Relaxed structures from a DFT study of Pt at the coincidence interface of Cu(111) with Ti-terminated TiN(111)

They can include metastable forms and reference structures, such as a clean host or a free molecule. Learned potentials proposed many of the starting structures, and made any amorphous part.

A slab (Cu84N27PtTi36, net moment 4.4 μB), relaxed in r2SCAN with the first 30 atoms held:
148
Lattice="7.5849 4.3791 0 -7.5849 4.3791 0 0 0 34.93" pbc="T T F"
N -1.696 2.94 12.618
N 3.361 2.94 12.618
N 0.833 7.319 12.618
N 0.833 1.48 12.66
N -4.224 4.399 12.66
N 0.833 4.399 12.66
N 5.889 4.399 12.66
N -1.696 5.859 12.66
N 3.361 5.859 12.66
Ti -2.523 1.507 13.802
Ti 2.534 1.507 13.802
Ti -0.041 2.94 13.802
Ti 5.015 2.94 13.802
Ti -2.523 4.372 13.802
Ti 2.534 4.372 13.802
Ti 0.006 5.886 13.802
Ti 2.487 7.319 13.802
Ti 0.006 8.751 13.802
Cu -1.696 2.94 16.009
Cu 3.361 2.94 16.009
Cu 0.833 7.319 16.009
Cu -0.502 0.866 16.082
Cu -4.089 2.943 16.082
Cu 0.968 2.943 16.082
Cu -5.553 5.011 16.082
Cu -0.496 5.011 16.082
Cu 4.561 5.011 16.082
Cu -3.03 5.244 16.082
Cu 2.026 5.245 16.082
Cu -1.56 7.322 16.082
Pt -1.695 2.939 4.622
Ti -0.009 0.019 6.498
Ti -2.534 1.488 6.473
Ti 2.516 1.476 6.516
Ti -5.068 2.94 6.498
Ti -0.019 2.94 6.473
Ti 5.051 2.94 6.516
Ti -2.534 4.392 6.473
Ti 2.516 4.403 6.516
Ti -0.009 5.86 6.498
N -0.852 1.479 7.651
N -3.381 2.94 7.651
N 1.687 2.939 7.658
N -5.911 4.396 7.659
N -0.853 4.4 7.651
N 4.198 4.389 7.658
N -3.387 5.869 7.658
N 1.674 5.862 7.659
N -0.849 7.319 7.659
Ti 0.836 1.483 8.878
Ti -1.695 2.939 8.874
Ti 3.361 2.939 8.882
Ti -4.222 4.403 8.877
Ti 0.836 4.396 8.878
Ti 5.885 4.398 8.878
Ti -1.7 5.86 8.878
Ti 3.362 5.854 8.878
Ti 0.833 7.318 8.879
N -0.01 0.02 10.148
N -5.066 2.94 10.148
N -0.01 5.859 10.148
N -2.538 1.48 10.151
N 2.518 1.48 10.152
N -0.01 2.94 10.151
N 5.047 2.94 10.152
N -2.538 4.399 10.151
N 2.518 4.399 10.152
Ti -0.851 1.477 11.422
Ti -3.385 2.94 11.422
Ti 1.67 2.94 11.425
Ti -5.907 4.403 11.422
Ti -0.851 4.403 11.422
Ti 4.206 4.404 11.425
Ti -3.379 5.855 11.425
Ti 1.678 5.855 11.422
Ti -0.857 7.319 11.422
Cu -2.936 2.189 18.154
Cu -0.421 2.24 18.154
Cu 2.12 2.189 18.154
Cu -6.779 4.392 18.155
Cu -4.222 4.401 18.158
Cu -1.722 4.392 18.155
Cu 0.835 4.401 18.158
Cu 3.334 4.393 18.154
Cu 5.891 4.401 18.158
Cu -2.949 6.619 18.154
Cu -0.408 6.569 18.154
Cu 2.107 6.619 18.155
Cu -1.688 1.482 20.222
Cu 0.836 1.48 20.215
Cu -5.488 3.675 20.223
Cu -2.962 3.666 20.223
Cu -0.431 3.675 20.222
Cu 2.095 3.666 20.223
Cu 4.625 3.675 20.222
Cu -4.216 5.861 20.222
Cu -1.693 5.859 20.215
Cu 0.84 5.861 20.222
Cu 3.364 5.859 20.215
Cu -0.433 8.045 20.223
Cu -0.429 0.751 22.286
Cu -4.223 2.939 22.286
Cu -1.694 2.94 22.286
Cu 0.834 2.939 22.286
Cu 3.362 2.94 22.286
Cu -5.487 5.131 22.285
Cu -2.957 5.13 22.286
Cu -0.43 5.131 22.286
Cu 2.099 5.13 22.286
Cu 4.627 5.131 22.285
Cu -1.695 7.318 22.286
Cu 0.834 7.32 22.286
Cu -2.956 2.212 24.352
Cu -0.428 2.211 24.352
Cu 2.101 2.212 24.352
Cu -6.748 4.401 24.352
Cu -4.22 4.401 24.351
Cu -1.692 4.401 24.352
Cu 0.836 4.401 24.351
Cu 3.365 4.401 24.352
Cu 5.893 4.401 24.351
Cu -2.956 6.591 24.352
Cu -0.428 6.591 24.352
Cu 2.101 6.591 24.352
Cu -1.689 1.484 26.411
Cu 0.84 1.483 26.411
Cu -5.481 3.673 26.411
Cu -2.953 3.673 26.411
Cu -0.424 3.673 26.411
Cu 2.103 3.673 26.411
Cu 4.632 3.673 26.411
Cu -4.217 5.863 26.412
Cu -1.688 5.862 26.411
Cu 0.839 5.863 26.411
Cu 3.368 5.862 26.411
Cu -0.425 8.053 26.411
Cu -0.425 0.753 28.453
Cu -4.218 2.943 28.453
Cu -1.689 2.943 28.453
Cu 0.839 2.943 28.453
Cu 3.367 2.943 28.453
Cu -5.482 5.132 28.453
Cu -2.953 5.133 28.453
Cu -0.425 5.132 28.453
Cu 2.103 5.133 28.453
Cu 4.632 5.132 28.453
Cu -1.689 7.322 28.453
Cu 0.839 7.322 28.453

A slab (Cu84N27PtTi36, net moment 4.9 μB), relaxed in r2SCAN with the first 30 atoms held:
148
Lattice="7.5849 4.3791 0 -7.5849 4.3791 0 0 0 34.93" pbc="T T F"
N -1.696 2.94 12.618
N 3.361 2.94 12.618
N 0.833 7.319 12.618
N 0.833 1.48 12.66
N -4.224 4.399 12.66
N 0.833 4.399 12.66
N 5.889 4.399 12.66
N -1.696 5.859 12.66
N 3.361 5.859 12.66
Ti -2.523 1.507 13.802
Ti 2.534 1.507 13.802
Ti -0.041 2.94 13.802
Ti 5.015 2.94 13.802
Ti -2.523 4.372 13.802
Ti 2.534 4.372 13.802
Ti 0.006 5.886 13.802
Ti 2.487 7.319 13.802
Ti 0.006 8.751 13.802
Cu -1.696 2.94 16.009
Cu 3.361 2.94 16.009
Cu 0.833 7.319 16.009
Cu -0.502 0.866 16.082
Cu -4.089 2.943 16.082
Cu 0.968 2.943 16.082
Cu -5.553 5.011 16.082
Cu -0.496 5.011 16.082
Cu 4.561 5.011 16.082
Cu -3.03 5.244 16.082
Cu 2.026 5.245 16.082
Cu -1.56 7.322 16.082
Pt -0.853 1.475 4.617
Ti -0.019 0.034 6.479
Ti -2.52 1.48 6.478
Ti 2.514 1.48 6.494
Ti -5.067 2.939 6.512
Ti -0.02 2.923 6.478
Ti 5.048 2.943 6.494
Ti -2.536 4.395 6.494
Ti 2.519 4.398 6.512
Ti -0.01 5.858 6.512
N -3.381 5.858 7.636
N -0.853 1.479 7.709
N -3.383 2.942 7.654
N 1.679 2.939 7.654
N -5.905 4.398 7.654
N -0.855 4.402 7.654
N 4.202 4.395 7.654
N 1.676 5.858 7.66
N -0.855 7.314 7.654
Ti 0.846 1.479 8.884
Ti 3.364 2.934 8.873
Ti -1.702 2.95 8.887
Ti -4.221 4.404 8.869
Ti 0.831 4.396 8.874
Ti 5.883 4.387 8.883
Ti -1.701 5.858 8.87
Ti 3.364 5.858 8.875
Ti 0.832 7.32 8.879
N -5.067 2.94 10.148
N 2.519 4.398 10.148
N -0.011 5.859 10.148
N -0.01 0.019 10.151
N -2.538 1.48 10.151
N 2.52 1.48 10.152
N -0.011 2.94 10.151
N 5.045 2.938 10.152
N -2.539 4.4 10.152
Ti -0.851 1.476 11.424
Ti -3.387 2.939 11.424
Ti 1.67 2.941 11.424
Ti -5.907 4.403 11.424
Ti -0.85 4.404 11.424
Ti 4.205 4.404 11.424
Ti -3.379 5.855 11.423
Ti 1.678 5.855 11.424
Ti -0.857 7.318 11.424
Cu -2.936 2.19 18.154
Cu -0.42 2.241 18.154
Cu 2.121 2.19 18.154
Cu -6.779 4.393 18.155
Cu -4.221 4.401 18.158
Cu -1.722 4.393 18.155
Cu 0.835 4.401 18.158
Cu 3.335 4.393 18.154
Cu 5.892 4.401 18.158
Cu -2.949 6.62 18.154
Cu -0.407 6.569 18.154
Cu 2.108 6.62 18.154
Cu -1.687 1.483 20.222
Cu 0.836 1.481 20.215
Cu -5.487 3.676 20.222
Cu -2.961 3.668 20.223
Cu -0.43 3.676 20.222
Cu 2.096 3.668 20.223
Cu 4.626 3.676 20.222
Cu -4.215 5.862 20.222
Cu -1.692 5.86 20.215
Cu 0.841 5.862 20.222
Cu 3.365 5.86 20.215
Cu -0.432 8.047 20.223
Cu -0.428 0.753 22.286
Cu -4.222 2.941 22.286
Cu -1.693 2.943 22.286
Cu 0.835 2.941 22.286
Cu 3.364 2.942 22.286
Cu -5.485 5.133 22.285
Cu -2.956 5.132 22.286
Cu -0.429 5.133 22.285
Cu 2.101 5.132 22.286
Cu 4.628 5.133 22.285
Cu -1.693 7.321 22.286
Cu 0.835 7.322 22.286
Cu -2.954 2.214 24.352
Cu -0.426 2.214 24.352
Cu 2.102 2.214 24.352
Cu -6.747 4.404 24.352
Cu -4.219 4.404 24.351
Cu -1.69 4.404 24.352
Cu 0.838 4.404 24.351
Cu 3.366 4.404 24.352
Cu 5.894 4.404 24.351
Cu -2.954 6.593 24.352
Cu -0.426 6.594 24.352
Cu 2.102 6.593 24.352
Cu -1.687 1.487 26.411
Cu 0.842 1.486 26.411
Cu -5.479 3.676 26.411
Cu -2.951 3.676 26.411
Cu -0.423 3.676 26.411
Cu 2.105 3.676 26.411
Cu 4.634 3.676 26.411
Cu -4.215 5.866 26.411
Cu -1.687 5.865 26.411
Cu 0.841 5.866 26.411
Cu 3.37 5.865 26.411
Cu -0.423 8.055 26.411
Cu -0.423 0.757 28.453
Cu -4.216 2.946 28.452
Cu -1.688 2.946 28.453
Cu 0.841 2.946 28.452
Cu 3.369 2.946 28.453
Cu -5.48 5.136 28.453
Cu -2.951 5.136 28.453
Cu -0.423 5.136 28.453
Cu 2.105 5.136 28.453
Cu 4.633 5.136 28.453
Cu -1.688 7.325 28.452
Cu 0.841 7.325 28.453

A slab (Cu83N27PtTi36, net moment 5.6 μB), relaxed in r2SCAN with the first 30 atoms held:
147
Lattice="7.5849 4.3791 0 -7.5849 4.3791 0 0 0 34.93" pbc="T T F"
N -1.696 2.94 12.618
N 3.361 2.94 12.618
N 0.833 7.319 12.618
N 0.833 1.48 12.66
N -4.224 4.399 12.66
N 0.833 4.399 12.66
N 5.889 4.399 12.66
N -1.696 5.859 12.66
N 3.361 5.859 12.66
Ti -2.523 1.507 13.802
Ti 2.534 1.507 13.802
Ti -0.041 2.94 13.802
Ti 5.015 2.94 13.802
Ti -2.523 4.372 13.802
Ti 2.534 4.372 13.802
Ti 0.006 5.886 13.802
Ti 2.487 7.319 13.802
Ti 0.006 8.751 13.802
Cu -1.696 2.94 16.009
Cu 3.361 2.94 16.009
Cu 0.833 7.319 16.009
Cu -0.502 0.866 16.082
Cu -4.089 2.943 16.082
Cu 0.968 2.943 16.082
Cu -5.553 5.011 16.082
Cu -0.496 5.011 16.082
Cu 4.561 5.011 16.082
Cu -3.03 5.244 16.082
Cu 2.026 5.245 16.082
Cu -1.56 7.322 16.082
Ti -0.01 0.02 6.502
Ti -2.538 1.48 6.502
Ti 2.518 1.48 6.502
Ti -5.067 2.94 6.502
Ti -0.01 2.94 6.502
Ti 5.046 2.94 6.502
Ti -2.538 4.399 6.502
Ti 2.518 4.399 6.502
Ti -0.01 5.859 6.502
N -0.853 1.48 7.656
N -3.381 2.94 7.656
N 1.676 2.939 7.656
N -5.909 4.399 7.656
N -0.853 4.399 7.656
N 4.204 4.399 7.656
N -3.381 5.859 7.656
N 1.676 5.859 7.656
N -0.853 7.319 7.656
Ti 0.833 1.48 8.877
Ti -1.696 2.939 8.881
Ti 3.361 2.939 8.881
Ti -4.224 4.399 8.877
Ti 0.833 4.399 8.877
Ti 5.889 4.399 8.877
Ti -1.695 5.859 8.877
Ti 3.361 5.859 8.877
Ti 0.833 7.319 8.881
N -0.01 0.02 10.15
N -2.538 1.48 10.15
N 2.518 1.48 10.15
N -5.067 2.94 10.15
N -0.011 2.94 10.15
N 5.046 2.94 10.15
N -2.538 4.399 10.15
N 2.518 4.399 10.15
N -0.01 5.86 10.15
Ti -0.851 1.476 11.425
Ti -3.386 2.94 11.424
Ti 1.67 2.94 11.424
Ti -5.907 4.404 11.424
Ti -0.851 4.404 11.424
Ti 4.206 4.404 11.424
Ti -3.379 5.855 11.424
Ti 1.678 5.855 11.424
Ti -0.858 7.319 11.424
Cu -2.937 2.189 18.154
Cu -0.422 2.24 18.154
Cu 2.119 2.189 18.154
Cu -6.78 4.392 18.155
Cu -4.223 4.4 18.158
Cu -1.723 4.392 18.155
Cu 0.834 4.4 18.158
Cu 3.334 4.392 18.154
Cu 5.891 4.4 18.158
Cu -2.95 6.619 18.154
Cu -0.409 6.568 18.154
Cu 2.107 6.619 18.154
Cu -1.689 1.481 20.223
Cu 0.834 1.479 20.215
Cu -5.489 3.673 20.223
Cu -2.963 3.666 20.223
Cu -0.433 3.675 20.222
Cu 2.095 3.666 20.222
Cu 4.625 3.675 20.223
Cu -4.217 5.86 20.222
Cu -1.695 5.859 20.215
Cu 0.839 5.86 20.222
Cu 3.364 5.859 20.216
Cu -0.434 8.044 20.223
Cu -0.43 0.749 22.285
Cu -4.224 2.939 22.288
Cu -1.696 2.941 22.284
Cu 0.833 2.939 22.282
Cu 3.363 2.94 22.284
Cu -5.487 5.129 22.284
Cu -2.958 5.13 22.288
Cu -0.432 5.131 22.284
Cu 2.099 5.13 22.285
Cu 4.626 5.13 22.288
Cu -1.695 7.318 22.288
Cu 0.834 7.319 22.288
Cu -0.428 2.212 24.347
Cu 2.103 2.212 24.346
Cu 0.837 4.404 24.345
Cu -2.954 2.212 24.355
Cu -6.747 4.402 24.353
Cu -4.219 4.402 24.354
Cu -1.69 4.402 24.353
Cu 3.366 4.402 24.353
Cu 5.894 4.403 24.354
Cu -2.955 6.592 24.355
Cu -0.426 6.592 24.355
Cu 2.102 6.591 24.355
Cu -1.693 1.482 26.415
Cu 0.839 1.467 26.395
Cu -5.481 3.673 26.415
Cu -2.955 3.671 26.415
Cu -0.439 3.68 26.396
Cu 2.115 3.68 26.395
Cu 4.63 3.671 26.415
Cu -4.216 5.861 26.415
Cu -1.688 5.863 26.415
Cu 0.838 5.865 26.415
Cu 3.365 5.862 26.415
Cu -0.427 8.053 26.415
Cu -0.441 0.724 28.482
Cu -4.221 2.941 28.453
Cu -1.723 2.945 28.482
Pt 0.836 2.942 28.507
Cu 3.395 2.945 28.482
Cu -5.472 5.103 28.481
Cu -2.96 5.134 28.456
Cu 4.633 5.134 28.456
Cu -0.446 5.157 28.482
Cu 2.118 5.156 28.482
Cu -1.693 7.321 28.453
Cu 0.836 7.316 28.456

A slab (Cu83N27PtTi36, net moment 4.9 μB), relaxed in r2SCAN with the first 30 atoms held:
147
Lattice="7.5849 4.3791 0 -7.5849 4.3791 0 0 0 34.93" pbc="T T F"
N -1.696 2.94 12.618
N 3.361 2.94 12.618
N 0.833 7.319 12.618
N 0.833 1.48 12.66
N -4.224 4.399 12.66
N 0.833 4.399 12.66
N 5.889 4.399 12.66
N -1.696 5.859 12.66
N 3.361 5.859 12.66
Ti -2.523 1.507 13.802
Ti 2.534 1.507 13.802
Ti -0.041 2.94 13.802
Ti 5.015 2.94 13.802
Ti -2.523 4.372 13.802
Ti 2.534 4.372 13.802
Ti 0.006 5.886 13.802
Ti 2.487 7.319 13.802
Ti 0.006 8.751 13.802
Cu -1.696 2.94 16.009
Cu 3.361 2.94 16.009
Cu 0.833 7.319 16.009
Cu -0.502 0.866 16.082
Cu -4.089 2.943 16.082
Cu 0.968 2.943 16.082
Cu -5.553 5.011 16.082
Cu -0.496 5.011 16.082
Cu 4.561 5.011 16.082
Cu -3.03 5.244 16.082
Cu 2.026 5.245 16.082
Cu -1.56 7.322 16.082
Pt 1.673 2.935 4.618
Ti -0.008 0.023 6.494
Ti -2.538 1.479 6.512
Ti 2.51 1.495 6.479
Ti -5.068 2.939 6.512
Ti 0.007 2.939 6.479
Ti 5.042 2.939 6.494
Ti -2.538 4.399 6.512
Ti 2.509 4.382 6.478
Ti -0.008 5.855 6.494
N -0.853 7.318 7.637
N -0.855 1.476 7.654
N -3.381 2.939 7.66
N 1.675 2.939 7.709
N -5.911 4.395 7.654
N -0.856 4.402 7.654
N 4.208 4.399 7.654
N -3.377 5.858 7.654
N 1.674 5.862 7.654
Ti 0.826 1.468 8.883
Ti -1.693 2.939 8.879
Ti 3.374 2.939 8.888
Ti -4.225 4.401 8.874
Ti 0.826 4.41 8.883
Ti 5.892 4.394 8.869
Ti -1.693 5.864 8.87
Ti 3.36 5.856 8.875
Ti 0.827 7.318 8.873
N -2.538 1.479 10.148
N -5.068 2.939 10.148
N -2.538 4.399 10.148
N -0.011 0.018 10.152
N 2.519 1.48 10.15
N -0.011 2.939 10.151
N 5.048 2.939 10.152
N 2.519 4.399 10.151
N -0.011 5.861 10.152
Ti -0.851 1.476 11.424
Ti -3.386 2.94 11.424
Ti 1.67 2.94 11.424
Ti -5.906 4.403 11.424
Ti -0.851 4.403 11.424
Ti 4.206 4.405 11.424
Ti -3.379 5.854 11.424
Ti 1.679 5.855 11.424
Ti -0.858 7.319 11.422
Cu -2.937 2.189 18.154
Cu -0.421 2.24 18.155
Cu 2.12 2.189 18.155
Cu -6.779 4.393 18.155
Cu -4.221 4.4 18.157
Cu -1.722 4.393 18.155
Cu 0.835 4.401 18.159
Cu 3.334 4.392 18.156
Cu 5.891 4.4 18.158
Cu -2.949 6.619 18.154
Cu -0.408 6.569 18.154
Cu 2.107 6.62 18.154
Cu -1.688 1.482 20.222
Cu 0.836 1.481 20.217
Cu -5.487 3.677 20.222
Cu -2.96 3.666 20.222
Cu -0.43 3.675 20.225
Cu 2.095 3.666 20.225
Cu 4.625 3.674 20.221
Cu -4.215 5.861 20.222
Cu -1.691 5.859 20.215
Cu 0.841 5.862 20.222
Cu 3.363 5.859 20.214
Cu -0.433 8.047 20.222
Cu -0.429 0.753 22.288
Cu -4.222 2.94 22.284
Cu -1.692 2.939 22.287
Cu 0.834 2.94 22.293
Cu 3.362 2.94 22.287
Cu -5.485 5.133 22.287
Cu -2.953 5.129 22.282
Cu -0.427 5.132 22.287
Cu 2.098 5.13 22.288
Cu 4.624 5.13 22.282
Cu -1.694 7.32 22.283
Cu 0.835 7.324 22.282
Cu -2.955 2.21 24.347
Cu -4.215 4.405 24.346
Cu 5.891 4.404 24.346
Cu -2.953 6.588 24.347
Cu -0.422 6.595 24.347
Cu 2.1 6.595 24.347
Cu -0.423 2.214 24.362
Cu 2.101 2.214 24.362
Cu -6.746 4.41 24.35
Cu -1.683 4.398 24.351
Cu 0.838 4.401 24.361
Cu 3.361 4.399 24.351
Cu -1.679 1.49 26.407
Cu 0.841 1.507 26.446
Cu -5.483 3.675 26.397
Cu -2.949 3.675 26.397
Cu -0.403 3.662 26.446
Cu 2.084 3.663 26.445
Cu 4.63 3.674 26.397
Cu -4.225 5.868 26.407
Cu -1.687 5.86 26.397
Cu 0.84 5.854 26.408
Cu 3.369 5.86 26.397
Cu -0.422 8.056 26.397
Cu -0.438 0.733 28.418
Cu -1.713 2.942 28.419
Cu 3.392 2.942 28.419
Cu -5.467 5.112 28.419
Cu -2.95 5.132 28.447
Cu 4.63 5.131 28.446
Cu -0.435 5.155 28.42
Cu 2.115 5.155 28.418
Cu 0.84 7.325 28.447
Cu -4.217 2.943 28.452
Cu -1.688 7.322 28.453

A slab (Cu83N27PtTi36, net moment 5.6 μB), relaxed in r2SCAN with the first 30 atoms held:
147
Lattice="7.5849 4.3791 0 -7.5849 4.3791 0 0 0 34.93" pbc="T T F"
N -1.696 2.94 12.618
N 3.361 2.94 12.618
N 0.833 7.319 12.618
N 0.833 1.48 12.66
N -4.224 4.399 12.66
N 0.833 4.399 12.66
N 5.889 4.399 12.66
N -1.696 5.859 12.66
N 3.361 5.859 12.66
Ti -2.523 1.507 13.802
Ti 2.534 1.507 13.802
Ti -0.041 2.94 13.802
Ti 5.015 2.94 13.802
Ti -2.523 4.372 13.802
Ti 2.534 4.372 13.802
Ti 0.006 5.886 13.802
Ti 2.487 7.319 13.802
Ti 0.006 8.751 13.802
Cu -1.696 2.94 16.009
Cu 3.361 2.94 16.009
Cu 0.833 7.319 16.009
Cu -0.502 0.866 16.082
Cu -4.089 2.943 16.082
Cu 0.968 2.943 16.082
Cu -5.553 5.011 16.082
Cu -0.496 5.011 16.082
Cu 4.561 5.011 16.082
Cu -3.03 5.244 16.082
Cu 2.026 5.245 16.082
Cu -1.56 7.322 16.082
Ti -0.01 0.02 6.503
Ti -2.538 1.48 6.502
Ti 2.518 1.48 6.502
Ti -5.067 2.94 6.502
Ti -0.01 2.94 6.502
Ti 5.046 2.94 6.502
Ti -2.538 4.399 6.503
Ti 2.518 4.399 6.502
Ti -0.01 5.859 6.502
N -0.853 1.48 7.656
N -3.381 2.94 7.656
N 1.676 2.939 7.656
N -5.909 4.399 7.656
N -0.853 4.399 7.656
N 4.204 4.399 7.656
N -3.381 5.859 7.656
N 1.676 5.859 7.656
N -0.853 7.319 7.656
Ti 0.833 1.48 8.877
Ti -1.696 2.939 8.881
Ti 3.361 2.939 8.881
Ti -4.224 4.399 8.877
Ti 0.833 4.399 8.877
Ti 5.889 4.399 8.877
Ti -1.696 5.859 8.877
Ti 3.361 5.859 8.877
Ti 0.833 7.319 8.881
N -0.01 0.02 10.15
N -2.538 1.48 10.15
N 2.519 1.48 10.15
N -5.067 2.94 10.15
N -0.011 2.94 10.15
N 5.046 2.94 10.15
N -2.538 4.399 10.15
N 2.518 4.399 10.15
N -0.01 5.86 10.15
Ti -0.851 1.476 11.425
Ti -3.386 2.94 11.424
Ti 1.67 2.94 11.424
Ti -5.907 4.404 11.424
Ti -0.851 4.404 11.424
Ti 4.206 4.404 11.424
Ti -3.379 5.855 11.424
Ti 1.678 5.855 11.425
Ti -0.858 7.319 11.424
Cu -2.937 2.189 18.154
Cu -0.422 2.24 18.152
Cu 2.12 2.189 18.154
Cu -6.779 4.391 18.155
Cu -4.223 4.4 18.159
Cu -1.724 4.392 18.152
Cu 0.835 4.4 18.156
Cu 3.335 4.392 18.156
Cu 5.891 4.399 18.159
Cu -2.951 6.62 18.155
Cu -0.408 6.568 18.154
Cu 2.107 6.619 18.155
Cu -1.688 1.48 20.221
Cu 0.834 1.478 20.213
Cu -5.489 3.674 20.227
Cu -2.963 3.666 20.222
Cu -0.432 3.674 20.218
Cu 2.095 3.666 20.221
Cu 4.625 3.674 20.227
Cu -4.219 5.861 20.225
Cu -1.695 5.858 20.213
Cu 0.841 5.86 20.221
Cu 3.366 5.859 20.218
Cu -0.434 8.042 20.226
Cu -0.428 0.745 22.285
Cu -4.22 2.942 22.29
Cu -1.695 2.939 22.279
Cu 0.835 2.938 22.279
Cu 3.36 2.943 22.29
Cu -5.49 5.131 22.29
Cu -2.961 5.132 22.285
Cu -0.43 5.132 22.279
Cu 2.105 5.132 22.285
Cu 4.631 5.131 22.29
Cu -1.696 7.314 22.29
Cu 0.836 7.315 22.29
Cu -0.425 2.19 24.328
Cu -1.708 4.412 24.328
Cu 0.857 4.413 24.327
Cu -2.955 2.211 24.358
Cu 2.104 2.212 24.358
Cu -6.745 4.394 24.358
Cu -4.224 4.405 24.357
Cu 3.374 4.404 24.358
Cu 5.895 4.394 24.357
Cu -2.96 6.595 24.358
Cu -0.425 6.593 24.358
Cu 2.109 6.595 24.358
Cu -1.71 1.446 26.43
Cu 0.861 1.446 26.43
Cu -5.48 3.671 26.429
Cu -2.995 3.672 26.43
Pt -0.424 3.671 26.443
Cu 2.146 3.672 26.43
Cu 4.632 3.672 26.429
Cu -4.218 5.862 26.427
Cu -1.709 5.897 26.43
Cu 0.861 5.898 26.43
Cu 3.369 5.862 26.427
Cu -0.425 8.051 26.427
Cu -0.425 0.746 28.483
Cu -4.226 2.936 28.486
Cu -1.725 2.921 28.523
Cu 0.874 2.921 28.522
Cu 3.376 2.936 28.486
Cu -5.473 5.127 28.485
Cu -2.958 5.134 28.483
Cu 2.108 5.134 28.483
Cu 4.622 5.126 28.486
Cu -0.426 5.172 28.522
Cu -1.689 7.331 28.485
Cu 0.838 7.331 28.486
